1. rutile GeO2 in P42/mnm: r2SCAN+rVV10 density 6.26 g/cm³, energy above competing phases -526 meV/atom, cohesive energy 5.16 eV/atom [experimental value: density = 6.239 g/cm³ (tetragonal, 298 K), cohesive energy = 340.9 kcal/mol (rutile)]
2. Sb4As3Se in Pm: r2SCAN+rVV10 density 6.39 g/cm³, energy above competing phases 76 meV/atom, cohesive energy 2.88 eV/atom, states at Fermi level 0.36 per eV per atom
3. Ba2RuO5 in I4mm: r²SCAN density 5.43 g/cm³, energy above competing phases 106 meV/atom, cohesive energy 5.13 eV/atom
4. Ba3TiO5 in Amm2: r²SCAN density 5.96 g/cm³, energy above competing phases 21 meV/atom, cohesive energy 5.93 eV/atom
5. LiZrTe2 in P-3m1: r2SCAN+D4 density 5.91 g/cm³, energy above competing phases 5 meV/atom, states at Fermi level 0.49 per eV per atom
6. IrPTe in Pbca: r²SCAN density 10.25 g/cm³, energy above competing phases 36 meV/atom, cohesive energy 4.81 eV/atom
7. Pt7I8Br6 in Pnnm: r²SCAN density 6.29 g/cm³, energy above competing phases 50 meV/atom, cohesive energy 2.97 eV/atom
8. Nb3Tc4In2 in I4/mmm: PBEsol density 9.91 g/cm³, energy above competing phases 82 meV/atom, states at Fermi level 0.56 per eV per atom
9. SnO in P212121: r²SCAN density 5.69 g/cm³, energy above competing phases 111 meV/atom, cohesive energy 4.34 eV/atom [experimental value: SnO (P4/nmm): cohesive energy = 837.1 kJ/mol (atomisation enthalpy at 298 K); SnO (tetragonal, P4/nmm): density = 6.45 g/cm³ (298 K)]
10. SrAgP in P63/mmc: r2SCAN+rVV10 density 5.46 g/cm³, energy above competing phases -53 meV/atom, cohesive energy 3.78 eV/atom
11. InSb2Te4 in R-3m: optB86b-vdW density 6.51 g/cm³, energy above competing phases 11 meV/atom, states at Fermi level 0.56 per eV per atom
12. MgZr2N3 in Cmmm: r²SCAN density 5.95 g/cm³, energy above competing phases 3 meV/atom, cohesive energy 6.32 eV/atom, states at Fermi level 0.16 per eV per atom
13. TaMnCo6 in Fm-3m: r²SCAN density 10.25 g/cm³, energy above competing phases 184 meV/atom, cohesive energy 4.90 eV/atom, states at Fermi level 0.60 per eV per atom
14. MgBe7Te8 in C2: r2SCAN+rVV10 density 4.87 g/cm³, energy above competing phases 28 meV/atom, cohesive energy 3.57 eV/atom
15. ordered Hf0.5Zr0.5Br4 in P2: r2SCAN+rVV10 density 4.73 g/cm³, cohesive energy 4.03 eV/atom
16. Rb2Ba2Mg7Ga4F24 in Fd-3m: r²SCAN density 4.26 g/cm³, energy above competing phases 122 meV/atom, cohesive energy 4.59 eV/atom
17. Ag2CuO4 in P21: r2SCAN+U density 6.73 g/cm³, energy above competing phases 18 meV/atom
18. Cd2Te3O8 in C2: r²SCAN density 5.07 g/cm³, energy above competing phases 55 meV/atom, cohesive energy 3.59 eV/atom
19. La3CI6 in P-1: r²SCAN density 4.79 g/cm³, energy above competing phases 30 meV/atom, cohesive energy 4.26 eV/atom
20. Ir5Se8 in C2/m: r2SCAN+rVV10 density 10.38 g/cm³, energy above competing phases 124 meV/atom, cohesive energy 4.84 eV/atom, states at Fermi level 0.26 per eV per atom
21. PtSi2 in Fm-3m: r²SCAN density 8.71 g/cm³, energy above competing phases 31 meV/atom, cohesive energy 5.43 eV/atom, states at Fermi level 0.25 per eV per atom
22. LiTl2MoF6 in Fm-3m: r2SCAN+U density 7.11 g/cm³, energy above competing phases -14 meV/atom
23. PbSb2O6-type CaSb2O6: r²SCAN density 5.23 g/cm³, energy above competing phases -78 meV/atom, cohesive energy 4.76 eV/atom
24. YThB5 in C2/c: r²SCAN density 6.79 g/cm³, energy above competing phases 33 meV/atom, cohesive energy 6.45 eV/atom, states at Fermi level 0.23 per eV per atom